Computed values

[r2SCAN] NaZnAs (space group P4/nmm), substrate: InP(001): in-plane strain for the best simple epitaxial match to (001)-oriented InP = 0.8 %, strain ε of the best symmetry-retaining coincidence lattice with InP(001) = 0.8 %, MCIA on InP(001) (mismatch ≤ 2%) = 17 Å²
[r²SCAN+U+rVV10] MnThI6 (space group P-31m): mass per unit volume = 5.15 g/cm^3, formation energy with respect to competing phases = 42 meV atom⁻¹